Calculations on the reaction O-[C6H15Si]* + HfCl4 → O-HfCl3* + [C6H15Si]Cl at a full inhibitor layer of (tert-butyl)(dimethylamino)dimethylsilane (bound by SiMe2(tBu)(NMe2) + H* → SiC6H15* + C2H7N; 2.1 per nm²), less one molecule per cell, on amorphous SiO2 with 4.1 OH per nm² (1.45 nm² cell, gas at 10 Pa) with transition-state theory on r2SCAN+rVV10 (remark: not checked against measurements; one patch of a glass that a learned potential made; the slab has a lower form; with estimated vibrations) yield a log10 of the frequency factor for reaction of the adsorbed molecule in s⁻¹ at 250 °C of 13.1 and a decadic logarithm of the rate coefficient in s⁻¹ for reaction out of the adsorbed state at 250 °C of -9.1.
With transition-state theory on r2SCAN+rVV10, we obtain for the reaction [C5HF6O2]* + Ru(tmm)(CO)3 → [C5HF6O2]Ru(tmm)(CO)2* + CO (Ru(tmm)(CO)3 = tricarbonyl(trimethylenemethane)ruthenium) at a full inhibitor layer of hexafluoroacetylacetone (enol) (bound by Hhfac → C5HO2F6* + ½ H2; 2.7 per nm²) on bare (111) face of copper (1.48 nm² slab cell, gas phase at 10 Pa) (remark: not checked against measurements; an unconfirmed saddle; with estimated vibrations) a log10 of the frequency factor for reaction of the adsorbed molecule in s⁻¹ at 250 °C of 12.6, a decadic logarithm of the rate coefficient in s⁻¹ for reaction out of the adsorbed state at 250 °C of -10.7 and a log10 of the reactive sticking probability at 250 °C of -24.9.
With transition-state theory on r2SCAN+rVV10, we obtain for the reaction Hf(NMe2)4 → Hf(NMe2)3* + NMe2* (Hf(NMe2)4 = tetrakis(dimethylamido)hafnium) at a full inhibitor layer of CF3C2H4SH (bound by CF3C2H4SH → C3H4SF3* + ½ H2; 6.1 per nm²), less one molecule per cell, on bare (110) face of tungsten (1.48 nm² slab cell, gas phase at 10 Pa) (remark: not checked against measurements; a surface atom is drawn up, over an unknown barrier; from a constrained structure, not a true saddle; the reference layer relaxed to a lower form; with estimated vibrations) a log10 of the frequency factor for reaction of the adsorbed molecule in s⁻¹ at 250 °C of 8.2 and a decadic logarithm of the rate coefficient in s⁻¹ for reaction out of the adsorbed state at 250 °C of -38.7.
With transition-state theory on r2SCAN+rVV10, we obtain for the reaction [C6H6N]* + Hf(NMe2)4 → NMe2* + [C6H6N]Hf(NMe2)3 (Hf(NMe2)4 = tetrakis(dimethylamido)hafnium) at a full inhibitor layer of aniline (bound by aniline → C6H6N* + ½ H2; 3.9 per nm²) on Mo(110), with half a layer of O in threefold hollows (2×1) (1.82 nm² cell, gas at 10 Pa) (remark: not checked against measurements; from a constrained structure, not a true saddle; with estimated vibrations) a log10 of the frequency factor for reaction of the adsorbed molecule in s⁻¹ at 250 °C of 7.8 and a decadic logarithm of the rate coefficient in s⁻¹ for reaction out of the adsorbed state at 250 °C of -28.8.
With transition-state theory on r2SCAN+rVV10, we obtain for the reaction MoCl5 → MoCl4* + Cl* at a full inhibitor layer of phenylphosphonic acid (bound by PhPO3H2 + OH* → PC6H6O3* + H2O; 3.6 per nm²) on a-Al2O3 (7.2 OH/nm²) (1.11 nm² slab cell, gas phase at 10 Pa) (remark: not checked against measurements; a higher saddle may lie on the way; an unconfirmed saddle; one patch of a glass that a learned potential made; the slab has a lower form; with estimated vibrations) a log10 of the frequency factor for reaction of the adsorbed molecule in s⁻¹ at 400 °C of 10.3 and a decadic logarithm of the rate coefficient in s⁻¹ for reaction out of the adsorbed state at 400 °C of -11.0.
Calculations on the reaction [C6H17N2Si]* + Ru(acac)3 → acac* + [C6H17N2Si]Ru(acac)2* (Ru(acac)3 = tris(acetylacetonato)ruthenium) at a full inhibitor layer of bis(dimethylamino)dimethylsilane (bound by SiMe2(NMe2)2 → SiC6H17N2* + ½ H2; 1.9 per nm²) on bare (0001) face of ruthenium (1.57 nm² slab cell, gas phase at 10 Pa) with transition-state theory on r2SCAN+rVV10 (remark: not checked against measurements; from a constrained structure, not a true saddle; with estimated vibrations) yield a log10 of the frequency factor for reaction of the adsorbed molecule in s⁻¹ at 250 °C of 8.6 and a decadic logarithm of the rate coefficient in s⁻¹ for reaction out of the adsorbed state at 250 °C of -20.5.
With transition-state theory on r2SCAN+rVV10, we obtain for the reaction [C6H6N]* + SiH3(NSi2H6) → NSi2H6* + [C6H6N]SiH3* at a full inhibitor layer of aniline (bound by aniline → C6H6N* + ½ H2; 4.5 per nm²), less one molecule per cell, on TiN(100) (clean surface) (1.78 nm² slab cell, gas phase at 10 Pa) (remark: not checked against measurements; an unconfirmed saddle; with estimated vibrations) a log10 of the frequency factor for reaction of the adsorbed molecule in s⁻¹ at 250 °C of 13.1 and a decadic logarithm of the rate coefficient in s⁻¹ for reaction out of the adsorbed state at 250 °C of -3.5.
With transition-state theory on r2SCAN+rVV10, we obtain for the reaction [C4H10O3Si]H* + HfCl4 → [C4H10O3Si]HfCl3* + HCl at a full inhibitor layer of butyltrihydroxysilane (bound by Si(nBu)(OH)3 + OH* → SiC4H11O3* + H2O; 4.2 per nm²), less one molecule per cell, on a-HfO2 (6.7 OH/nm²) (1.19 nm² slab cell, gas phase at 10 Pa) (remark: not checked against measurements; an unconfirmed saddle; one patch of a glass that a learned potential made; the reference layer relaxed to a lower form; with estimated vibrations) a log10 of the frequency factor for reaction of the adsorbed molecule in s⁻¹ at 250 °C of 13.1 and a decadic logarithm of the rate coefficient in s⁻¹ for reaction out of the adsorbed state at 250 °C of 0.6.
Calculations on the reaction MoO2Cl2 → MoOCl2* + O* at a full inhibitor layer of aniline (bound by aniline → C6H6N* + ½ H2; 3.0 per nm²) on bare Rh(111) (0.99 nm² cell, gas at 10 Pa) with transition-state theory on r2SCAN+rVV10 (remark: not checked against measurements; an unconfirmed saddle; r2SCAN+rVV10's magnetism here may be an artefact; with estimated vibrations) yield a log10 of the frequency factor for reaction of the adsorbed molecule in s⁻¹ at 400 °C of 13.2 and a decadic logarithm of the rate coefficient in s⁻¹ for reaction out of the adsorbed state at 400 °C of 2.1.